First-principles data

At the r2SCAN+U level, TiVO₃ (P1) shows a first-neighbor distance r(Ti–O) of 1.86 Å and a first-neighbor distance r(V–O) of 2.03 Å.

At the DFT-r2SCAN level, Ca₂ZnWN₄ (Pmn2₁) shows a first-neighbor distance r(W–N) of 1.84 Å, a first-neighbor distance r(Zn–N) of 2.01 Å and a first-neighbor distance r(Ca–N) of 2.29 Å.

At the r2SCAN+U level, Ac3Zn2MnO9 (P-3m1) shows a first-neighbor distance r(Mn–O) of 1.90 Å, a first-neighbor distance r(Zn–O) of 1.99 Å and a first-neighbor distance r(Ac–O) of 2.78 Å.

At the DFT-r2SCAN level, MgRh3Sn2 (Cmmm) shows a first-neighbor distance r(Rh–Sn) of 2.70 Å and a first-neighbor distance r(Mg–Rh) of 2.76 Å.